## VCoSi in Pnma
LDA results
density of states within about 0.4 eV of the Fermi level: 0.810 states/eV per atom

## rhombohedral Ga5N2P2As in R3m, No. 160
r2SCAN results
density of states within about 0.4 eV of the Fermi level: 0.051 states/eV per atom

## CoNi4Si10 in Immm, Cu substituting for Ni (site 1 of 2), 25% Cu
r2SCAN results
density of states within about 0.4 eV of the Fermi level: 0.249 states/eV per atom

## monoclinic PdPt3Si4 in Pm, No. 6, Au at the Pd position, 1 out of 4
PBE results
density of states within about 0.4 eV of the Fermi level: 0.281 states/eV per atom

## tetragonal SnCd6Sb in P4/mmm, No. 123
rSCAN results
density of states within about 0.4 eV of the Fermi level: 0.401 states/eV per atom

## trigonal MoSTe in P3m1, No. 156
MS2 results
density of states within about 0.4 eV of the Fermi level: 0.115 states/eV per atom

## WSiC2 in P63mc, neutral Si vacancy, 32-atom cell
PBEsol results
density of states within about 0.4 eV of the Fermi level: 0.374 states/eV per atom

## cubic Zn13Sr in Fm-3c, No. 226, Mg at the Zn position (12-fold site), 1 out of 26
PBE+D3(BJ) results
density of states within about 0.4 eV of the Fermi level: 0.158 states/eV per atom